Simulation summary

formula  system  functional  remark  ¹⁷O quadrupolar coupling constant C_Q [MHz]  asymmetry ηQ of the quadrupole coupling tensor
amorphous InGaZnO4 of low density (5.53 g/cm³)  O atom (bonded to 1 In and 2 Ga at 1.80 to 2.17 Å), defect-free, quenched sample 7  r²SCAN  such values missed their lab check; a learned potential made the glass  4.80  0.69